Computed values

Formula	Symmetry	Case	experiment	Theory	Remark	Result
cubic perovskite rubidium zinc fluoride	Pm-3m	-	-	SevenNet-0 (machine-learned potential)	-	bulk modulus 66 GPa
FeB-type titanium monosilicide	-	+2.4% biaxial strain in the (001) plane	unstrained TiSi (Pnma): band gap 0 eV (metallic, no gap)	DFT (PBE)	-	theoretical band gap 0.00 eV
rhombohedral YSc4In2N7	R3m	-2% biaxial strain in the (11-20) plane	-	DFT (PBEsol)	-	volume 11.7 Å³ per atom
rock-salt ZnO	Fm-3m	+1.5% biaxial strain in the (001) plane	unstrained ZnO (hexagonal, P63mc): static permittivity 8.2	DFT (PBE)	-	static permittivity 40.9
cubic cobalt rhodite (CoRh2O4)	Fd-3m	+2% biaxial strain in the (001) plane	-	r2SCAN meta-GGA	-	net moment 0.00 μB per atom
rhombohedral Hf2Ti2C3N	R3m	-0.8% uniaxial strain along [1-100]	-	DFT (PBE)	-	lattice constant a 3.159 Å; lattice constant c 30.93 Å; density 9.326 g/cm³; mean distance to the nearest neighbour 2.205 Å; shortest distance from Ti to its first shell of neighbours 2.147 Å; longest distance from Ti to its first shell of neighbours 2.254 Å
cubic Ba2ZrSnO6	Fm-3m	-	-	DFT (PBEsol)	doubtful	hole mass (harmonic mean over directions) 1.178 m_e
rhombohedral ordered SnSe0.5Te0.5	R-3m	+2.25% shear strain between [1-100] and [0001]	-	PET-OMat-S (machine-learned potential)	-	energy relative to the unstrained cell 1.850 meV/atom; shear stress 0.889 GPa
Si	Ia-3	-	Si (Fd-3m): shear modulus 64.1 GPa, Young's modulus 160 GPa (298 K), Poisson's ratio 0.279, microindentation hardness 1150 kgf/mm², longitudinal speed of sound 9 km/s (anisotropic)	DFT-LDA	-	shear modulus (Hill average) 67.12 GPa; Young's modulus (Hill average) 162.1 GPa; energy relative to the C2/m structure 56.07 meV/atom; Poisson's ratio (Hill average) 0.208; Vickers hardness (empirical estimate) 10.14 GPa; longitudinal speed of sound in a polycrystal 8.296 km/s
Cd2Hg2ZnTe5	R3m	-	-	DFT (PBEsol)	-	volume 33.9 Å³ per atom
Sr2ZnMoO6	Fm-3m	-1% biaxial strain in the (110) plane	-	DFT (PBE)	doubtful	hole mass (harmonic mean over directions) 0.702 m_e
tetragonal scandium orthophosphate (ScPO4)	I-4	+2.4% biaxial strain in the (001) plane	-	DFT (PBEsol)	-	theoretical smallest direct gap 5.000 eV